Simulation summary

AlN(10-10), with one OH on each top Al and one H on each top N, after adsorbing 2.2 HCl per nm², surface unit cell of 0.93 nm² by r2SCAN+rVV10 (remark: a rebuilt layer, which a real surface needn't reach; from a provisional projection; the starting surface has a lower form) → H-N ICOHP (avg.), added H attached to 1 N -9.17 eV, mean H-N bond order (ICOBI) for added H bonded to 1 N 0.80
(10-10) face of β-Si3N4, initially adsorbate-free, following HF uptake of 3.0 molecules/nm², surface unit cell of 1.32 nm² by r2SCAN+rVV10 (remark: a rebuilt layer, which a real surface needn't reach; from a provisional projection) → H-N ICOHP (avg.), added H attached to 1 N -8.61 eV, mean H-N bond order (ICOBI) for added H bonded to 1 N 0.82
aminated m-HfO2(001) (3.8 μ-NH2/nm², 3.8 μ-OH/nm²) + 3.8 adsorbed HCl/nm², surface unit cell of 1.05 nm² by r2SCAN+rVV10 (remark: a rebuilt layer, which a real surface needn't reach; from a provisional projection; the starting surface has a lower form) → H-N ICOHP (avg.), added H attached to 1 N -8.98 eV, mean H-N bond order (ICOBI) for added H bonded to 1 N 0.83
initially clean GaN(10-10) with 9.1 adsorbed HF molecules per nm², surface unit cell of 0.99 nm² by r2SCAN+rVV10 (remark: a rebuilt layer, which a real surface needn't reach; from a provisional projection) → H-N ICOHP (avg.), added H attached to 1 N -8.69 eV, mean H-N bond order (ICOBI) for added H bonded to 1 N 0.80